{"compound": "amorphous SiO2 terminated with free OH groups at 1.4 per nm²", "system": "etch step (*O)3Si(OH) + HCl(g) → (*O)2SiCl(OH) + *OH (HCl breaking the Si-O back bond), Si center with Si-O distances of 1.62, 1.63, 1.65 and 1.66 Å before reaction, 1.66 Å bond cleaved, 1.45 nm² simulation cell", "method": "HSE06-D3(BJ)//r2SCAN+rVV10 with a ωB97M-V cluster correction", "remark": "not checked against measurements; one patch of a glass that a learned potential made; one site of one small amorphous model; the surface is metastable, as it has a lower form", "energy of adsorption before reaction (negative = favourable) [eV]": -0.37, "E(product) − E(separated reactants) [eV]": -1.39}
{"compound": "(110) surface of silicon with every outermost atom terminated by a single hydrogen atom", "system": "etch step H2O2(g) → H2O (near the surface, with no covalent bond to it) + O (on the site's own Si and its neighbour Si), with the surface's Si-Si parted (the first reaction of H2O2 near the Si-Si back bond of (*Si)(*SiH)2SiF), 1.25 nm² surface cell", "method": "rev-vdW-DF2//r2SCAN+rVV10", "remark": "not checked against measurements", "energy of adsorption before reaction (negative = favourable) [eV]": -0.26, "E(product) − E(separated reactants) [eV]": -4.75}
{"compound": "(110) surface of germanium with every outermost atom terminated by a single hydrogen atom", "system": "etch step (*Ge)(*GeH)2GeH + HBr(g) → (*GeH)2GeHBr + *GeH (HBr breaking the Ge-Ge back bond), 1.36 nm² surface cell", "method": "r2SCAN+rVV10", "remark": "not checked against measurements", "energy of adsorption before reaction (negative = favourable) [eV]": -0.15, "E(product) − E(separated reactants) [eV]": -0.22}
{"compound": "β-Si3N4(0001) functionalized with 6.0 NH2 and 6.0 NH per square nanometer", "system": "reaction N-H* + Pt(MeCp)Me3 → N-Pt(MeCp)Me2* + CH4 (first ligand exchange), 1.50 nm² supercell", "method": "r2SCAN+rVV10", "remark": "not checked against measurements", "pre-reaction adsorption energy (negative = energetically favorable) [eV]": -0.66, "E(separated products) − E(separated reactants) [eV]": 0.24, "reaction energy from separated reactants to separated products at the most favorable site found [eV]": -0.01, "reaction energy ΔE from non-interacting reactants to adsorbed products, desorption not included [eV]": 0.20, "gaseous product desorption energy [eV]": 0.04}